DFT results

## Pd2Ni3GeSi3 (Amm2)
WC results
remark: doubtful
density of electronic states g(E) within roughly 0.2 eV on either side of the Fermi level: 0.335 states/eV per atom

## Mg₂Co₂Ge (P4/mbm, tetragonal)
TASK results
density of electronic states g(E) within roughly 0.2 eV on either side of the Fermi level: 0.675 states/eV per atom
spin polarisation in the vicinity of the Fermi level: 0.91 %
largest local magnetic moment (spin contribution): 0.027 μB

## VS2 (P42/mnm), +1.12% shear strain between [001] and [110]
OFR2 results
density of electronic states g(E) within roughly 0.2 eV on either side of the Fermi level: 0.844 states/eV per atom
energy difference ΔE with respect to the unstrained lattice: 0.467 meV/atom
shearing stress: 0.807 GPa

## Zr₆Ge₂N (P3̄1m, trigonal)
r²SCAN results
density of electronic states g(E) within roughly 0.2 eV on either side of the Fermi level: 0.713 states/eV per atom
arithmetic mean of the Voigt and Reuss shear moduli: 31.05 GPa
E_VRH: 84.70 GPa
C11: 180.6 GPa
C12: 59.02 GPa
C13: 66.53 GPa

## AuSn₄InSb₄ (P2, monoclinic), at 1.5 GPa
HSE06 results
density of electronic states g(E) within roughly 0.2 eV on either side of the Fermi level: 0.420 states/eV per atom

## CoPtAs (P4/nmm, tetragonal)
PBEsol+SOC results
density of electronic states g(E) within roughly 0.2 eV on either side of the Fermi level: 0.310 states/eV per atom

## AgAu (R-3m)
PBEsol results
density of electronic states g(E) within roughly 0.2 eV on either side of the Fermi level: 0.272 states/eV per atom
average vF: 13.41 10⁵ m/s

## V3WC4 (P4/mmm)
PBEsol results
density of electronic states g(E) within roughly 0.2 eV on either side of the Fermi level: 0.522 states/eV per atom
C11: 622.8 GPa
C12: 258.4 GPa
C13: 137.7 GPa
C44: 188.6 GPa

## Pt₂Li (Fd3̄m, cubic)
r²SCAN results
density of electronic states g(E) within roughly 0.2 eV on either side of the Fermi level: 0.364 states/eV per atom

## ordered LaPd₂Ga₀.₅Al₁.₅ (P4̄m2, tetragonal), -2.4% uniaxial strain along [001]
HSE06 results
density of electronic states g(E) within roughly 0.2 eV on either side of the Fermi level: 0.450 states/eV per atom
uniaxial stress (+ tensile, − compressive): -2.072 GPa

## WPdTe3Se (P3m1)
LDA results
density of electronic states g(E) within roughly 0.2 eV on either side of the Fermi level: 0.458 states/eV per atom

## Au5In4Bi (P3m1)
vdW-DF-C09 results
density of electronic states g(E) within roughly 0.2 eV on either side of the Fermi level: 0.368 states/eV per atom